First-principles data

tetragonal Fe4Ir (No. 87) by vdW-DF-C09 => D(E) averaged from about 0.2 eV below to about 0.2 eV above E_F 0.850 states/eV per atom, DOS spin polarization near E_F 15.53 %, maximum local spin moment 2.594 Bohr magnetons
monoclinic Sr2CrNbO6 (No. 12), at 6 GPa by HSE12 (remark: not the ground state) => softest optical mode frequency at q = 0 (negative if unstable) 39.36 cm⁻¹
SnPtTe4 (Imma) by LAK => D(E) averaged from about 0.4 eV below to about 0.4 eV above E_F 0.298 states/eV per atom
AgSc2AsSe2 (I-4m2), +1% uniaxial strain along [100] by DD-r2SCANH => calculated minimum vertical band gap 2.671 eV